Calculated properties

According to RPBE//r²SCAN+rVV10, an inhibitor layer of 1,2-ethanedithiol (bound by ethanedithiol → C2H5S2* + ½ H2) on bare Cu(111) (1.48 nm² cell) (remark: r2SCAN+rVV10 missed its lab check on layers' densities and losses) has a stepwise reaction energy per added molecule for a coverage increase from 0 to 0.7 molecules/nm² of -0.29 eV, a stepwise reaction energy per added molecule for a coverage increase from 0.7 to 1.3 molecules/nm² of -0.17 eV, a stepwise reaction energy per added molecule for a coverage increase from 1.3 to 2 molecules/nm² of -0.09 eV, a stepwise reaction energy per added molecule for a coverage increase from 2 to 2.7 molecules/nm² of 0.07 eV, a stepwise reaction energy per added molecule for a coverage increase from 2.7 to 3.4 molecules/nm² of 0.61 eV and a stepwise reaction energy per added molecule for a coverage increase from 3.4 to 4 molecules/nm² of 0.46 eV.